DFT results

## RbBa3N [P63/mmc]
r²SCAN+rVV10 results
ΔEf: -0.32 eV per atom

## Mn3Cr2O8 [P-1]
r²SCAN results
ΔEf: -2.10 eV per atom

## orthorhombic Cu2Mg4GdLi [Immm]
r²SCAN results
ΔEf: -0.07 eV per atom

## orthorhombic TiScSi2 [Amm2]
r²SCAN results
ΔEf: -0.78 eV per atom

## tetragonal AlNi4Mn3 [P4/mmm]
r²SCAN results
ΔEf: -0.38 eV per atom

## orthorhombic CuRb2F4 [Cmce]
r²SCAN results
ΔEf: -2.55 eV per atom

## Li7Fe6O12F [R-3]
r²SCAN+U results
ΔEf: -2.03 eV per atom

## trigonal Be2Tl2NaCsF8 [P3m1]
HSE results
ΔEf: -2.79 eV per atom